With PBEsol Born charges, we obtain for the cell's unreacted O-H bonds (2, held in place) around the step O-H* + Hf(NEtMe)4 → O-Hf(NEtMe)3* + HNEtMe on (OH + H)/Si(100)-(2×1) with one pair on every dimer and all pairs oriented alike along the row (cell area 1.2 nm²) (remark: not checked against measurements; the product may have lower forms; rough, from few k-points) an integrated molar absorption coefficient summed over their IR stretching bands (after the step, field normal to the surface) of 13 km/mol.
Calculations on the cell's unreacted O-H bonds (4, held in place) around the step O-H* + Mo(NtBu)2(NMe2)2 → O-Mo(NtBu)2(NMe2)* + HNMe2 on α-cristobalite SiO2(101) with a single-silanol density of 4.9 nm⁻² (cell area 1.6 nm²) with PBEsol Born charges (remark: not checked against measurements; the product may have lower forms; rough, from few k-points) yield an integrated molar absorption coefficient summed over their IR stretching bands (after the step, field normal to the surface) of 13 km/mol.
Calculations on the cell's unreacted Si-H bonds (3, held in place) around the step Si-H* + HfCl4 → Si-HfCl3* + HCl on hydrogen-terminated Si0.5Ge0.5(100) (2×1 reconstruction, one hydrogen atom at each end of every dimer) (cell area 1.2 nm²) with PBEsol Born charges (remark: not checked against measurements; one random arrangement of the alloy; rough, from few k-points) yield a total IR absorption intensity of these bonds' stretches in the step's initial state (E-field along the surface normal) of 39 km/mol.
Calculations on the cell's unreacted Si-H bonds (14, held in place) around the step H* + H* → H2(g) (with both atoms from the first of two neighbouring top atoms that aren't dimerised (SiH-H and SiH-H); each site atom also has an outer H) on H-covered Ge(001)-2×1, with its top layer of Si (cell area 2.6 nm²) with PBEsol Born charges (remark: not checked against measurements; rough, from few k-points) yield a total IR absorption intensity of these bonds' stretches in the step's initial state (E-field along the surface normal) of 217 km/mol.
Calculations on the cell's unreacted C-H bonds (7, held in place) around the step SiH4(g) → SiH3* + H* (at two bonded surface atoms (bare Si and bare C)) on otherwise H-covered 4H-SiC(11-20) (1.1 nm² cell) with PBEsol Born charges (remark: not checked against measurements; rough, from few k-points) yield a total IR absorption intensity of these bonds' stretches in the step's initial state (E-field along the surface normal) of 1 km/mol.
With PBEsol Born charges, we obtain for the cell's unreacted N-H bonds (18, held in place) around the step N-H* + Hf(OMe)4 → N-Hf(OMe)3* + MeOH on (0001) surface of β-Si3N4 bearing 6.0 NH2 and 6.0 NH per square nanometer (cell area 1.5 nm²) (remark: not checked against measurements; rough, from few k-points) a total IR absorption intensity of these bonds' stretches in the step's initial state (E-field along the surface normal) of 180 km/mol.